DFT results

formula	space group	method	volume per atom [Å3/atom]
La6FeTe2	P-62m, no. 189	r2SCAN+rVV10	31
Cs3Sr2PaSe6	C2/m	r2SCAN+rVV10	35